First-principles data

When the (Ge_Ga + Li_Ga) complex in α-gallium mononitride (charge +1, spin 1, about C1 symmetry, nucleus: Ga with 4 N at 1.92 to 1.95 Å, 3.88 Å from the atom with the most spin) is calculated with r²SCAN on HSE06 geometries, the ⁶⁹Ga nuclear quadrupole coupling eQV_zz/h is 11.4 MHz and the net spin within the atom's Voronoi cell is -0.007 electrons.